Calculated properties

With ωB97M-V/SMD//B3LYP-D4, we obtain for cleavage of B-O in BF2-OSi(OH)3 (cluster model for borosilicate glass) by HF2⁻/NH4⁺ in aqueous media (explicit solvation by 3 extra waters, 1 molar etchant in preassociated form, associative channel) (remark: this method missed its lab check; a lower path may exist; rough, as its top isn't a saddle) a gas-phase electronic part of the Gibbs energy barrier at 25 °C of 164.6 kJ/mol, a continuum solvation part of the Gibbs energy barrier at 25 °C of -36.3 kJ/mol, a zero-point part of the Gibbs energy barrier at 25 °C of -7.2 kJ/mol, a thermal enthalpy part of the Gibbs energy barrier at 25 °C of 7.0 kJ/mol and an entropic (-TΔS) part of the Gibbs energy barrier at 25 °C of -18.3 kJ/mol. With CCSD(T)//ωB97X-D3(BJ), we obtain for the abstraction reaction Ta(CH3)3Cl2 + SiCl3 → Ta(CH3)3Cl + SiCl4 in the gas phase (remark: the same calculation in ωB97M-V missed its lab check on transition metals' reaction enthalpies; strong spin-orbit coupling is left out) a reaction enthalpy at 298 K of -29.3 kJ/mol. Calculations on a Nb atom (bonded to 5 Cl, and to O of the surface) of intact adsorbed NbCl5 on OH-terminated amorphous HfO2 (6.7 OH nm⁻²) (surface coverage 0.84 nm⁻²) with PBEsol ΔSCF on r²SCAN+rVV10 geometries (remark: its lab check passed, but had no case like this; one small patch, and a learned potential made the glass; its calibration, in a metal, may not carry over; a bond of the surface opens; less sure, as electrons probably drifted into a level that the hole pulls down; less sure for a transition metal in a compound) yield a core-level Nb 3d5/2 binding energy (from the vacuum level of the adsorbate-free surface, calibrated to one measured line) of 211.43 eV. With r²SCAN on r²SCAN+rVV10 geometries, we obtain for the reaction Si-O + NH3 → Si-NH2 + H-O of one molecule with one Si-O bond in amorphous Hf2Si2O5N2 (at one 1.59 Å bond picked for a low transition state, with the attacked Si bonded to 3 O and 1 N, and the leaving O to 1 Si and 1 Hf at an angle of 132° to the bond) (remark: not checked against measurements; a learned potential made the glass; other bonds change too; the search is unsure in glasses with a metal) an energy of the molecule beside the bond before it reacts (relative to the free gas and the empty glass) of -1.14 eV. Calculations on the reaction Al(CH3CH(CH2)CH3)2(CH3O)* → Al(CH3CH(CH2)CH3)2* + CH3O* on Al-terminated D023-ZrAl3(110) with optB88-vdW//rev-vdW-DF2 (remark: this method puts whole depositions too far uphill) yield a reaction energy (each species adsorbed separately) of 0.14 eV. With ωB97M-V/C-PCM//B3LYP-D4 with no outer waters, we obtain for [Bi(H2O)8]³⁺(aq) + Br⁻(aq) ⇌ [BiBr(H2O)7]²⁺(aq) + H2O (remark: the same calculation in ωB97M-V/SMD missed its lab check) a log10 of the binding constant at 25 °C of 11.9. With HSE06 ΔSCF on r²SCAN+rVV10 geometries, we obtain for a C atom (in C7H9Ru; bonded to H, 2 C and Ru; one of 4 alike) of the adsorbed product of the step O-H* + Ru(EtCp)2 → O-Ru(EtCp)* + EtCpH on hydroxylated α-Al2O3(0001) surface with 15.3 bridging OH groups per nm² (surface coverage 0.73 nm⁻²) (remark: not checked against measurements; the product may have lower forms) a core-level C 1s binding-energy shift (relative to C bonded to H, 2 C and Ru in gaseous Ru(EtCp)2, the lower in binding energy of 2 such) of -1.27 eV. Calculations on the etch step (*O)2SiF2 + ClF3(g) → (*O)SiF3 + *OClF2 (ClF3 breaking the Si-O back bond) on α-quartz SiO2(0001) with 9.7 F per nm² (1.44 nm² cell) with r²SCAN+rVV10 (remark: not checked against measurements) yield a reaction energy (from the separated reactants to the product, at the best site found) of 0.15 eV. Calculations on the aqueous cleavage of the Si-N bond of Si(CH3)2(NH2)-NHSiH3 (a cluster model of SiCN) by HF2⁻ with NH4⁺ (3 further explicit waters, etchant at 1 mol/L, its parts already together, associative path) with ωB97M-V/SMD//B3LYP-D4 (remark: this method missed its lab check; probably overstates the barrier, as another protonated group would leave first; ωB97M-V's Si-N barriers are far below those from measured etch rates) yield a Gibbs energy barrier at 25 °C (largest rise from the reactants or any minimum reached first) of 33.2 kJ/mol and a log10 of the Eyring rate per bond in s⁻¹ (25 °C, 1 mol/L of preassociated etchant) of 7.0. Calculations on a Mo substitutional on Ti (Mo_{Ti}) in rutile TiO2 (N↑ − N↓ equivalent to 1 μB at q = +1 and 2 μB at q = 0) with HSE06 (remark: depends on the cell's size; such values missed their lab check) yield a relaxation energy (charge +1, from the geometry of charge 0) of 0.92 eV, a Huang Rhys factor (charge +1, from the geometry of charge 0) of 28, an effective phonon energy (charge +1, along the +1/0 configuration coordinate) of 26 meV, a relaxation energy (charge 0, from the geometry of charge +1) of 0.87 eV, a Huang Rhys factor (charge 0, from the geometry of charge +1) of 30 and an effective phonon energy (charge 0, along the +1/0 configuration coordinate) of 22 meV. With PBE0-D3(BJ)/SMD//B3LYP-D4, we obtain for the aqueous cleavage of the Ge-O bond of Ge(OH)3-OGe(OH)3 (a cluster model of GeO2) by F⁻ (4 further explicit waters, etchant at 1 mol/L, associative path) (remark: this method missed its lab check) a Gibbs energy of the reactant complex relative to the separated reactants (25 °C) of -15.1 kJ/mol, a Gibbs energy of the first transition state relative to the separated reactants (Ge-F forms, 25 °C) of 5.1 kJ/mol, a Gibbs energy of the first intermediate relative to the separated reactants (adduct, 25 °C) of -12.0 kJ/mol, a Gibbs energy of the second transition state relative to the separated reactants (H transfer, 25 °C) of 39.8 kJ/mol, a Gibbs energy of the second intermediate relative to the separated reactants (adduct, 25 °C) of 42.5 kJ/mol and a Gibbs energy of the third transition state relative to the separated reactants (Ge-O breaks and H transfer, 25 °C) of 40.5 kJ/mol. With RPBE//rev-vdW-DF2, we obtain for the reaction CH3CCHCCH* → CH2CCHCCH* + H* on Sc/Si-terminated ScSi(010) (axes c < a < b) (remark: not checked against measurements) a reaction energy (each species adsorbed separately) of 0.28 eV. With r²SCAN, we obtain for Cd migration by the vacancy mechanism in TaN (P-6m2) (on N's site, paired with a vacancy of N) (remark: a structure wasn't relaxed in its final electronic state) a Bader charge of Cd (at the transition state) of -0.52 e, a magnetic moment of Cd (at the transition state) of 0.03 μB, a relaxation volume (at the transition state) of 20.5 Å³, a shortest Cd-N distance (at the transition state) of 2.08 Å and a shortest Cd-Ta distance (at the transition state) of 2.37 Å. Calculations on monoclinic HfO2, space group P21/c, with Ga on 9.38% and V on 9.38% of cation sites (relaxed lattice parameters and positions (zero stress), one Hf26Ga3V3O64 SQS, no configurational averaging) with HSE06 on r²SCAN+rVV10 geometries (remark: not checked against measurements) yield a highest filled level relative to the polar Pca21 phase's (aligned at the anions) of 0.12 eV and a lowest empty level relative to the polar Pca21 phase's (aligned at the anions) of 0.35 eV. With ωB97M-V/SMD//B3LYP-D4, we obtain for the first transition state in the aqueous cleavage of the Ti-N bond of TiF3-NHTi(OH)3 (a cluster model of the oxidised surface of a nitride of Ti) by HF (3 further explicit waters, etchant at 1 mol/L, a path on which the metal first binds the new group; at this point: Ti-F forms and H transfer) a Ti-N Wiberg bond order (bond to the leaving group) of 0.49, an intrinsic atomic orbital charge on the central Ti of 1.61 e, an intrinsic atomic orbital charge on the leaving N of -0.93 e and a Ti-F Wiberg bond order (forming bond) of 0.04. Calculations on gaseous RhMe2 (name: dimethylrhodium) with binary-encounter-Bethe (BEB) theory on Hartree-Fock orbitals with an ωB97M-V threshold (remark: not checked against measurements) yield a total electron-impact ionization cross section at 10 eV of 0.263 Å². With transition-state theory with Eckart tunneling on PW6B95-D3(BJ)//ωB97X-D3(BJ), we obtain for the gas-phase protolysis Ta(CH3O)2Cl3 + CH3OH → Ta(CH3O)3Cl2 + HCl (remark: the same calculation in ωB97M-V missed its lab check on rates; overstated, as the saddle lies below the reactants) a log10 of the rate constant in cm³ molecule⁻¹ s⁻¹ (100 °C, high-pressure limit) of -14.5, a log10 of the rate constant in cm³ molecule⁻¹ s⁻¹ (200 °C, high-pressure limit) of -14.5, a log10 of the rate constant in cm³ molecule⁻¹ s⁻¹ (300 °C, high-pressure limit) of -14.4 and a log10 of the rate constant in cm³ molecule⁻¹ s⁻¹ (400 °C, high-pressure limit) of -14.3. Calculations on the adsorbed product of the step O-GaEt2* + N2O → O-GaEt(OEt)* + N2 (earlier: GaEt3 binds at O-H and loses Et as C2H6) on hydroxylated β-Ga2O3(010), with 5.8 terminal OH and 5.8 bridging OH per nm² (coverage 0.73 per nm²) with r²SCAN on r²SCAN+rVV10 geometries (remark: the product may have lower forms) yield a shift of the vacuum level by the adsorbate (relative to the adsorbate-free surface) of -0.46 eV. Calculations on Mg solute in Nb4N3 (No. 139) (chemical-potential range limited by precipitation of the pure elements or by vacancies forming spontaneously, without other compounds as competing phases) with RPBE on r²SCAN geometries (remark: the same calculation in r2SCAN missed its lab check) yield an equilibrium activation energy of diffusion by Nb vacancies, from its most stable site (Nb-rich) of 4.65 eV and an equilibrium activation energy of diffusion by Nb vacancies, from its most stable site (N-rich) of 3.28 eV. With r²SCAN, we obtain for an O atom (neighbours Ga at 1.85 Å (which has 4 O), Zn at 1.89 Å (2 O), Zn at 1.90 Å (4 O); 3.25 Å from the defect) at an O vacancy with one H 4.0 Å away (charge 0; as H on metal; the missing O was bonded to 1 Ga and 3 Zn; the metals nearest to the vacant site are Zn at 1.6 Å, Zn at 1.7 Å, Zn at 1.8 Å, Zn at 3.5 Å and Zn at 3.5 Å) in amorphous multicomponent oxide with In, Ga and Zn cations in a mole ratio of 1:3:6 (remark: a learned potential made the glass; this form is never the stable one in HSE06) a net s spin on the atom (in its PAW sphere) of 0.006 electrons and a net p spin on the atom (in its PAW sphere) of 0.042 electrons. With r²SCAN, we obtain for a pair made of a Zn substitutional on Cu and the H interstitial (Zn_{Cu}–H_{i}) in cuprite (Cu2O) (lowest-energy configuration for each charge state) (remark: the supercell may bias an open shell's anisotropy; not checked against measurements) a slope of the formation energy with tensile biaxial strain in the (001) plane (charge +1, Fermi level at the valence band top, minimum over orientations) of -25 meV/%, a slope of the formation energy with tensile biaxial strain in the (001) plane (charge +1, Fermi level at the valence band top, maximum over orientations) of 22 meV/%, a slope of the formation energy with tensile strain under uniaxial stress along [110] (charge +1, Fermi level at the valence band top, minimum over orientations) of -8 meV/% and a slope of the formation energy with tensile strain under uniaxial stress along [110] (charge +1, Fermi level at the valence band top, maximum over orientations) of 11 meV/%. Calculations on Si_Al near the a-Al2O3/a-InGa3Zn2O8 interface (z = 0.3 Å into a-InGa3Zn2O8 (z = 0 at interface 1), bonding neighbors: 5 O) with HSE06 (remark: one site in one model) yield a net spin moment (charge state +1) of 0.00 μB, a length of the Si atom's shortest bond, to O (charge state +1) of 1.628 Å and an intrinsic atomic orbital (IAO) charge of the Si atom (charge state +1) of 1.75 e. Calculations on polar orthorhombic (Pca21) HfO2 with Ca on 6.25% of the cation sites and compensating vacancies on 3.12% of the O sites ((111) film at 0% biaxial strain, one quasi-random Hf30Ca2O62 cell, uniform polarization reversal through the tetragonal structure) with r²SCAN+rVV10 (remark: not checked against measurements; the tetragonal structure is distorted) yield a switching barrier of 58.3 meV per formula unit, an energy of the reversed state relative to the start, with the dopants left in place of 42.7 meV per formula unit, a spontaneous polarization (half the charge switched along c) of 44.7 μC/cm² and a spontaneous polarization (normal to the film) of 25.9 μC/cm². With r²SCAN+rVV10, we obtain for the etch step (*NH)2(*O)Si(OH) + H2O(g) → (*NH)(*O)Si(OH)2 + *NH2 (H2O breaking the Si-N back bond, with a neighbouring group of the surface as the proton's relay) on amorphous Si2N2O with 1.7 NH2, 3.4 OH and 3.4 NH per nm² (at the Si that starts bonded to O at 1.62, O at 1.66, N at 1.70 and N at 1.73 Å, whose 1.73 Å bond breaks, 1.18 nm² cell) (remark: one patch of a glass that a learned potential made; one site of one small amorphous model; the surface is metastable, as it has a lower form) a zero-point correction to the activation barrier (from the adsorbed state) of -0.06 eV, a zero-point correction to the transition-state energy (relative to the separated reactants) of 0.05 eV and a zero-point correction to the adsorption energy before reaction of 0.1 eV. With RPBE//rev-vdW-DF2, we obtain for the reaction Ti(N(CH3)2)3(Cp)* → Ti(CH3NCH2)(N(CH3)2)2(Cp)* + H* on Si-terminated C54-TiSi2(111) precovered with 2.8 (Cp) per nm² (1.82 nm² cell) (remark: it binds differently on the clean surface) an energy of the transition state less that on the clean surface, both relative to the gas of 0.43 eV. Calculations on O2 adsorbed on GaN(10-10), with one F on each top Ga and one H on each top N (coverage 1.01 per nm², reacted: split into NOH (with NH from the surface, unbound) and O (on Ga), 1 O-O bond opened) with r²SCAN+rVV10 (remark: not checked against measurements; other products may be lower) yield a reactive adsorption energy from the gas (negative if exothermic) of -1.06 eV. Calculations on an ordered monolayer of the phosphonic acid C18H39O3P (R-PO(OH)2 → RPO3* + H2, R = octadecyl) on pristine Al(111) (Γ = 4.84 molecules nm⁻², 1/cell) with r²SCAN+rVV10 on rev-vdW-DF2 geometries (remark: not checked against measurements) yield a work function of the uncoated surface of 4.21 eV. Calculations on W on In's site next to a vacancy of Ga in InGaZnO4 (P2/m) (with its cations ordered, on the In site with 6 O neighbours at a mean 2.19 Å, net spin 0 μB at charge 0 and 1 μB at charge -1, in a metastable form at charge 0) with HSE06 (remark: the same atoms are lower as another defect) yield a transition level above valence band (0/-1) of 2.86 eV and a transition level below conduction band (0/-1) of 0.16 eV. With HSE06 on r²SCAN geometries, we obtain for an O atom (neighbours Ga at 1.86 Å (which has 4 O), Ga at 1.90 Å (3 O), Ga at 1.92 Å (5 O); 3.07 Å from the defect) at an O vacancy holding one H (charge 0; as H on metal; the missing O was bonded to 3 Ga and 1 Zn; nearest metals Ga at 1.6 Å, Ga at 1.9 Å, Ga at 2.0 Å, Zn at 2.6 Å and Ga at 3.5 Å) in amorphous Ga-Zn oxide (Ga:Zn = 5:1) (remark: not checked against measurements; a learned potential made the glass; this form is never the stable one in HSE06) an isotropic ¹⁷O hyperfine coupling of -60.7 MHz, a principal ¹⁷O hyperfine value (smallest in size) of -46.2 MHz, a principal ¹⁷O hyperfine value (middle in size) of -46.3 MHz and a principal ¹⁷O hyperfine value (largest in size) of -89.6 MHz. Calculations on an O vacancy with extra H and F, near the a-SiO2/a-InGaZnO4 interface (in the amorphous InGaZnO4, 3.3 Å away from interface 1) with HSE06 (remark: one site in one model; includes a wider rearrangement of the stack; a lower structure may be missing; not checked against measurements) yield a binding energy (positive if bound) relative to a free H atom and a free F atom (charge +2 before and after) of 7.35 eV, a binding energy (positive if bound) relative to a free H atom and a free F atom (Fermi level at the VBM of amorphous InGaZnO4) of 7.35 eV, a binding energy (positive if bound) relative to a free H atom and a free F atom (Fermi level at mid-gap of amorphous InGaZnO4) of 7.35 eV and a binding energy (positive if bound) relative to a free H atom and a free F atom (Fermi level at the CBM of amorphous InGaZnO4) of 7.35 eV. With HSE06 on r²SCAN geometries, we obtain for a Zn atom (bonded to 4 O; 2.70 Å from the defect) at interstitial H (charge -1; as H on metal; nearest metals In at 1.9 Å, In at 2.0 Å, Zn at 2.7 Å, Ga at 2.9 Å and In at 3.4 Å) in amorphous multicomponent oxide with In, Ga and Zn cations in a mole ratio of 3:1:1 (remark: such values missed their lab check; a learned potential made the glass; usually not the lowest form at this charge) a quadrupole coupling C_Q of ⁶⁷Zn of 26.9 MHz. Calculations on the protonolysis reaction PtClI(CO)2(g) + HI(g) → PtI2(CO)2(g) + HCl(g) with PW6B95-D3(BJ)//ωB97X-D3(BJ) (remark: the same calculation in ωB97M-V missed its lab check on activation energies) yield an activation enthalpy at 298 K (from separated reactants, singlet path) of 41.4 kJ/mol.